Calculated properties

Compound & Symmetry & Method & Remark & Result \\
\hline
2H-AgInO2 & P63/mmc & r2SCAN + SOC & The undoped crystal's own electrons and holes change the coefficient by 10 μV/K or more up to 10¹⁸ per cm³ at 600 K and up to 10¹⁹ at 900 K, and the second set's often at heavier doping and lower temperature too. Those values, of which some even have their sign reversed, hang on the gap, and on giving electrons and holes the same relaxation time. r2SCAN usually makes a gap too narrow. HSE06 gives these bands a gap of 1.64 eV & 600 K intrinsic carrier concentration 1.3e+17 cm⁻³; 900 K intrinsic carrier concentration 2.3e+18 cm⁻³ \\
Fe2TiSi & Fm-3m & r2SCAN + SOC & The undoped crystal's own electrons and holes change the coefficient by 10 μV/K or more up to 10¹⁸ per cm³ at 600 K and up to 10¹⁹ at 900 K, and the second set's often at heavier doping and lower temperature too. Those values hang on the gap, and on giving electrons and holes the same relaxation time & 600 K intrinsic carrier concentration 2.3e+17 cm⁻³; 900 K intrinsic carrier concentration 6.2e+18 cm⁻³ \\
AgCd2GaO4 & I-42m & r2SCAN + SOC & The undoped crystal's own electrons and holes change the coefficient by 10 μV/K or more up to 10²⁰ per cm³ at 300 K, up to 10²¹ at 600 K and up to 10²¹ at 900 K, and the second set's often at heavier doping and lower temperature too. Those values, of which some even have their sign reversed, hang on the overlap, and on giving electrons and holes the same relaxation time. r2SCAN can close a real gap. HSE06 gives these bands a gap of 1.07 eV & 300 K intrinsic carrier concentration 1.1e+19 cm⁻³; 600 K intrinsic carrier concentration 3.4e+19 cm⁻³; 900 K intrinsic carrier concentration 6.9e+19 cm⁻³ \\
zirconium nickel arsenide Zr$_{2}$NiAs$_{2}$ & P6$_{3}$/mmc & HSE06 + SOC & - & 300 K intrinsic carrier concentration 5.9e+20 cm⁻³; 600 K intrinsic carrier concentration 6.4e+20 cm⁻³; 900 K intrinsic carrier concentration 7.3e+20 cm⁻³ \\
Mg2SnGeP4 & I-4 & r2SCAN + SOC & - & 900 K intrinsic carrier concentration 1.6e+15 cm⁻³ \\
LaYCu$_{2}$O$_{2}$Te$_{2}$ & P4mm & r2SCAN + SOC & - & 900 K intrinsic carrier concentration 3.8e+16 cm⁻³ \\
MoSBr & F$\bar{4}$3m & r2SCAN + SOC & The undoped crystal's own electrons and holes change the coefficient by 10 μV/K or more up to 10¹⁸ per cm³ at 600 K and up to 10²⁰ at 900 K, and the second set's often at heavier doping and lower temperature too. Those values, of which some even have their sign reversed, hang on the gap, and on giving electrons and holes the same relaxation time. r2SCAN usually makes a gap too narrow. HSE06 gives these bands a gap of 1.72 eV; The holes are so heavy that they may hop rather than move in bands, which the calculation assumes & 600 K intrinsic carrier concentration 3.4e+16 cm⁻³; 900 K intrinsic carrier concentration 1.6e+18 cm⁻³ \\
palladium bismuth sulfide Pd$_{3}$Bi$_{2}$S$_{2}$ & I2$_{1}$3 & r2SCAN + SOC & The undoped crystal's own electrons and holes change the coefficient by 10 μV/K or more up to 10²¹ per cm³ at 300 K, up to 10²¹ at 600 K and up to 10²¹ at 900 K, and the second set's often at heavier doping and lower temperature too. Those values, of which some even have their sign reversed, hang on the overlap, and on giving electrons and holes the same relaxation time. r2SCAN can close a real gap & 300 K intrinsic carrier concentration 1.3e+21 cm⁻³; 600 K intrinsic carrier concentration 1.4e+21 cm⁻³; 900 K intrinsic carrier concentration 1.5e+21 cm⁻³ \\
calcium bismuth telluride CaBi$_{2}$Te$_{4}$ & R$\bar{3}$m & HSE06 + SOC & - & 300 K intrinsic carrier concentration 9.4e+16 cm⁻³; 600 K intrinsic carrier concentration 2e+18 cm⁻³; 900 K intrinsic carrier concentration 8.5e+18 cm⁻³ \\
BaLaAuTeSe$_{2}$ & Cmcm & r2SCAN + SOC & - & 900 K intrinsic carrier concentration 2.7e+16 cm⁻³ \\
CaMg$_{2}$SbAs & P3m1 & HSE06 + SOC & - & 900 K intrinsic carrier concentration 1.8e+16 cm⁻³ \\
barium zinc silicide BaZnSi & P6$_{3}$/mmc & HSE06 + SOC & - & 300 K intrinsic carrier concentration 4.3e+20 cm⁻³; 600 K intrinsic carrier concentration 4.6e+20 cm⁻³; 900 K intrinsic carrier concentration 5.2e+20 cm⁻³ \\